Computed values

When chalcopyrite AlLiTe₂ is calculated with AMSET without the carriers' screening of phonons (r2SCAN's bands fitted to HSE06's, with spin-orbit coupling), the fraction of electron scattering due to polar phonons in the pure crystal at 600 K is 95 %, the AMSET peak σS² along the most favourable axis divided by σS² along the least favourable axis at equal n-type doping and 600 K is 1.1, the maximum n-type power factor along the best axis at 600 K (AMSET) is 16.0 μW/(cm K²), the σ (AMSET, ne = 10¹⁹ cm⁻³, T = 600 K) is 43 S/cm and the AMSET-calculated mobility at 600 K for an electron concentration of 10¹⁹ cm⁻³ is 27 cm²/(V s).